{"formula": "stepped silicon (001)-(2×1) surface, rebonded SB edge structure, all other surface sites capped by H", "case": "reaction B2H6(g) → BH3* + BH3(g) (dissociative adsorption) at two neighbouring rebonded atoms at a step's foot (bare Si and bare Si), surface cell area 4.73 nm²", "xc": "RPBE//r2SCAN+rVV10", "remark": "not checked against measurements", "E_ads before reaction (negative = bound) [eV]": 0.10}
{"formula": "amorphous Si₃N₄ slab bearing 4.3 NH₂ and 4.3 NH per square nanometer of surface", "case": "etch step (*N)2(*NH)SiF + H2O(g) → (*N)2SiF(OH)···*NH2 (H2O adding across the Si-N back bond (to *NH)), Si centre, starting bond lengths Si–F 1.61 Å, Si–N 1.70, 1.78 and 1.82 Å, surface area per cell 1.16 nm²", "xc": "HSE06-D3(BJ)//r2SCAN+rVV10", "remark": "not checked against measurements; one patch of a glass that a learned potential made; one site of one small amorphous model; the surface is metastable, as it has a lower form", "adsorption energy E_ads before reaction (negative = exothermic) [eV]": -0.67}
{"formula": "α-quartz SiO₂(10-10) with 7.6 vicinal silanols per 100 Å²", "case": "etch step (*O)3Si(OH) + HF(g) → (*O)2SiF(OH) + *OH (HF breaking the Si-O back bond, with a neighbouring group of the surface as the proton's relay), 1.31 nm² supercell", "xc": "r2SCAN+rVV10", "remark": "not checked against measurements", "adsorption energy E_ads before reaction (negative = exothermic) [eV]": -0.68, "reaction energy ΔE_r (product relative to isolated reactants) [eV]": -0.21, "energy change on forming the product from the separated reactants at the most favourable site identified [eV]": -0.46}